First-principles data

Compound	Case	Functional	Remark	Binding energy (positive if bound) relative to interstitial H 5.3 Å into the GaN (Fermi level at mid-gap of GaN) [eV]	Binding energy (positive if bound) relative to interstitial H 5.3 Å into the GaN (Fermi level at the CBM of GaN) [eV]
a Ga dangling bond (backed by three N) with added H near the interface of Si3N4 on GaN(1-100)	0.6 Å into the GaN from interface 1	r²SCAN	one site in one model; a lower structure may be missing; not checked against measurements	0.57	2.57